Computed values

When BH3 adsorbed on the α-quartz SiO2 (0001) surface (9.7 geminal silanols nm⁻²) (coverage 0.70 per nm², intact) is calculated with r2SCAN+rVV10 (remark: this method missed its lab check; counts from the monomer, though the vapour can be largely dimers), the E_ads (negative for stable adsorption) is -0.95 eV.